r2SCAN+rVV10 predicts that ordered Sn0.5Ge0.5S [#6] has a ΔHf of -0.36 eV/atom.

r2SCAN gives Ti3AuAl2 [Cmmm] a ΔHf of -0.50 eV/atom.

r2SCAN predicts that Y4NpP5 [#71] has a ΔHf of -1.81 eV/atom.

r2SCAN predicts that Fr2NaMnH6 [#164] has a ΔHf of -0.20 eV/atom.

r2SCAN+rVV10 gives AgGeO3 [Pmma] a ΔHf of -1.07 eV/atom.

r2SCAN predicts that Ca4CuAu3 [#25] has a ΔHf of -0.67 eV/atom.

r2SCAN predicts that TiNbPdZn [P4mm] has a ΔHf of -0.31 eV/atom.

r2SCAN predicts that Ti4IrSb2 [#140] has a ΔHf of -0.64 eV/atom.

r2SCAN+rVV10 predicts that NaTlUS3 [#11] has a ΔHf of -1.38 eV/atom.

r2SCAN predicts that La5NiAg4 [#123] has a ΔHf of -0.24 eV/atom.

r2SCAN predicts that LaPt4Si12 [#204] has a ΔHf of -0.47 eV/atom.

r2SCAN+rVV10 predicts that RbSnPSe4 [#11] has a ΔHf of -0.59 eV/atom.

r2SCAN+rVV10 gives Ag5MnTe6 [#12] a ΔHf of -0.11 eV/atom.

r2SCAN gives Ca5Ga5Sn [P-6m2] a ΔHf of -0.58 eV/atom.

r2SCAN gives RhPt2B [Cm] a ΔHf of -0.19 eV/atom.

r2SCAN predicts that CaYIr [#12] has a ΔHf of -0.56 eV/atom.